DFT results

## BaSrAu4 (space group P6/mmm), (11-20) surface, 9.5 Å film
DFT-HSE06 results
mean density of states in a window of roughly ±0.2 eV centred on E_F: 0.339 states/eV per atom

## LiMoOsAl (space group F-43m, cubic), (110) surface, t_film = 4.3 Å
DFT-r2SCAN results
mean density of states in a window of roughly ±0.2 eV centred on E_F: 0.857 states/eV per atom

## CaNbRh2 (space group P4/mmm), (110) surface, 6.7 Å film
rVV10 results
mean density of states in a window of roughly ±0.2 eV centred on E_F: 0.963 states/eV per atom

## VPd (space group P4/mmm, tetragonal), (110) surface, t_film = 3.8 Å
DFT-r2SCAN results
mean density of states in a window of roughly ±0.2 eV centred on E_F: 1.301 states/eV per atom